| crystal | space group | theory | remark | total energy per atom referenced to the zinc-blende (B3) structure [meV/atom] |
|---|---|---|---|---|
| wurtzite MgTe | P6_3mc | PBE+D3(BJ) | - | -0.88 |
| GaP | P6_3/mmc | DFT (LDA) | doubtful: it includes the strain energy of another functional's geometry | 391.3 |